{"formula": "In₂Ga₃AsBi₄", "sg": "R3m, no. 160", "xc": "MACE-MPA-0 (machine-learned potential)", "remark": "without LO-TO splitting", "ω_max(Γ) [cm^-1]": 186}
{"formula": "AlIn₄P₃Sb₂", "sg": "Imm2, no. 44", "case": "P = 2 GPa", "xc": "SevenNet-0 (machine-learned potential)", "volume per atom [A^3/atom]": 27.8}
{"formula": "Ir₇Fe", "sg": "Fm3̄m, no. 225", "case": "P = 15 GPa", "xc": "HSE", "remark": "not the ground state", "frequency of the lowest Γ-point optical mode (negative values denote imaginary frequencies) [cm^-1]": 106.5}
{"formula": "IrAlLi₂O₄", "sg": "P2/m, no. 10", "case": "-1% biaxial strain parallel to (100)", "xc": "HSE", "calculated direct gap E_g,dir [eV]": 3.699}